- Ca15Rh(O2)16 (No. 139): r2SCAN average volume per atom 12.0 Å3/atom
- Al2TeO6 (No. 136): r2SCAN average volume per atom 9.6 Å3/atom